First-principles data

| crystal | case | method | lattice parameter along the a axis [Å] | average of the 6 shortest interatomic distances from the doping site [Å] | lattice volume change on a per-atom basis [%] |
|---|---|---|---|---|---|
| rock-salt indium(III) arsenide | Si_In center, x_Si = 12.5% | DFT-r2SCAN | 5.635 | 2.639 | -2.667 |